First-principles data

According to r2SCAN+rVV10 shifted to the HSE06 gap, mackinawite (FeS) has a static refractive index n(0) of 2.82, a high-frequency dielectric constant ε_∞ of 8.12, a n(589 nm) of 3.23, a long-wavelength birefringence of 0.933, a birefringence value (Δn) at λ = 589 nm of 1.495 and a direct absorption onset at α = 1 μm⁻¹ of 2.24 eV.